Crystal; Case; Functional; Remark; Result
hydrogen-passivated silicon (111) surface; "reaction SiH4(g) + H* → SiH3* + H2(g) (exchange with a surface group; the molecule's Si atom gives one of its own H atoms to the leaving group, and takes the surface's) at a surface Si atom, 1.15 nm² cell"; transition-state theory on HSE06-D3(BJ)//r²SCAN+rVV10; not checked against measurements; "log10 of the rate of crossing the barrier in s⁻¹ (from the gas at 1 Torr, per free site, 400 °C) -10.6; log10 of the rate of crossing the barrier in s⁻¹ (from the gas at 1 Torr, per free site, 600 °C) -6.7; log10 of the rate of crossing the barrier in s⁻¹ (from the gas at 1 Torr, per free site, 800 °C) -4.2; log10 of the rate of crossing the barrier in s⁻¹ (from the gas at 1 Torr, per free site, 1000 °C) -2.5; log10 of the rate constant of crossing the barrier in s⁻¹ (from the adsorbed state, 400 °C) -3.7"
SiO2(101) surface (α-cristobalite) bearing 4.9 OH/nm² as single silanols; "reaction O-SiH3* + NH3 → O-SiH2(NH2)* + H2 (co-reactant's ligand exchange; following O-H* + SiH3(NiPr2) → O-SiH3* + HNiPr2; the grafted Si is bonded to one O of the surface), 1.63 nm² cell"; transition-state theory on RPBE//r²SCAN+rVV10; "r2SCAN+rVV10 missed its lab check on barriers; a higher saddle may lie on the way"; "log10 of the rate of crossing the barrier in s⁻¹ (from the gas at 1 Torr, per free site, 100 °C) -13.5; log10 of the rate of crossing the barrier in s⁻¹ (from the gas at 1 Torr, per free site, 200 °C) -10.6; log10 of the rate of crossing the barrier in s⁻¹ (from the gas at 1 Torr, per free site, 300 °C) -8.7; log10 of the rate of crossing the barrier in s⁻¹ (from the gas at 1 Torr, per free site, 400 °C) -7.4; log10 of the rate constant of crossing the barrier in s⁻¹ (from the adsorbed state, 100 °C) -8.0; log10 of the rate constant of crossing the barrier in s⁻¹ (from the adsorbed state, 200 °C) -4.2"